Compound, Case, Method, Remark, Thermodynamically stable charge state with E_F at the 4H-SiC valence band maximum [e], Stable charge state for E_F at the 4H-SiC conduction band minimum [e]
regular C-C bond with added 2 F near the interface of SiO2 on the polar faces of 4H-SiC (model 4), "1.1 Å into the 4H-SiC from interface 1, the Si face, (0001), of 4H-SiC against SiO2", HSE06, one site in one model; shallow levels aren't counted; the passivant doesn't stay bonded at the defect; the defect moves or rebonds away from this site, 2, -2
•C≡Si3 defect near the Al2O3/4H-SiC(0001) interface, "1.0 Å into the 4H-SiC from interface 2, the C face, (000-1), of 4H-SiC against Al2O3", r²SCAN, one site in one model; shallow levels aren't counted, 0.00, -1